Simulation summary

[PBEsol] HfNb5Mo6 (P-3m1): enthalpy of formation = -0.10 eV/atom
[r²SCAN] Sc7Ti4N12 (P1): enthalpy of formation = -1.99 eV/atom
[r2SCAN+rVV10] Ta₂W₃GeSi₉ (I4mm, no. 107): enthalpy of formation = -0.33 eV/atom
[PBEsol] Cu3Au-type PdCu₃: enthalpy of formation = -0.09 eV/atom
[r²SCAN] DyFe₂Co₉ (P4/mbm, no. 127): enthalpy of formation = -0.08 eV/atom
[r2SCAN+U] SrMgMnO₃ (Imm2, no. 44): enthalpy of formation = -2.65 eV/atom
[HSE06] Ag₃Ir₅S₉ (R3̄, no. 148): enthalpy of formation = -0.46 eV/atom
[r2SCAN+rVV10] RhPtSb (Pnma, no. 62): enthalpy of formation = -0.31 eV/atom